Computed values

Calculations on monoclinic Sn2MgO3 in C2/m (-1% equibiaxial strain in (001)) with r2SCAN+D3(BJ) yield an average electron effective mass of 0.63 m₀.

Calculations on orthorhombic Tl2BeSiTe4 in Fmm2 with r2SCAN yield a formation energy of -0.29 eV per atom.

With PBEsol, we obtain for hexagonal MnTiAs in P-62m (120° magnetically ordered state) (remark: doubtful) an energy relative to the ferromagnetically initialized state of -47.49 meV per Mn atom.

Calculations on HfSTe in R-3m with r2SCAN+rVV10 yield an atomic volume of 26.7 Å3/atom.